First-principles data

| Crystal | System | Method | Remark | Al 2p3/2 binding energy shift relative to the substrate peak [eV] |
|---|---|---|---|---|
| hydroxylated α-Al<sub>2</sub>O<sub>3</sub>(0001) slab carrying 15.3 bridging OH groups per square nanometer of surface | surface Al atom (bonded to 5 O; 1.3 Å below the adsorbate-free surface's top heavy atom) beside the adsorbed product of the step OH* + MeSO3H → O3SMe* + H2O, adsorbate coverage of 0.73 per nm² | PBEsol ΔSCF on r2SCAN+rVV10 geometries | its lab check passed, but had no case like this; the product may have lower forms | 0.53 |
| bare (10-10) face of AlN | surface Al atom (bonded to 4 N, and to Ga of the adsorbate; 1.0 Å below the adsorbate-free surface's top heavy atom) beside reacted GaMe3 (split into CH3Ga (on Al and N) and 2 × CH3 (on Al)), adsorbate coverage of 1.08 per nm² | HSE06 ΔSCF on r2SCAN+rVV10 geometries | its lab check passed, but had no case like this; other products may be lower | 0.04 |